Computed values

| Compound | System | Theory | Remark | Isotropic ¹¹⁹Sn hyperfine coupling a [MHz] | Axial ¹¹⁹Sn hyperfine coupling b (A∥ = a + 2b) [MHz] |
|---|---|---|---|---|---|
| cassiterite (SnO₂) | iron substitutional on tin (FeSn), charge 0, spin 2, about D2h symmetry, nucleus: Sn with 6 O at 2.04 to 2.08 Å, 3.7 Å from the atom with the most spin, mean of 4 alike | PBEsol on HSE06 geometries | the isotropic part lacks core polarization | -52.1 | -1.58 |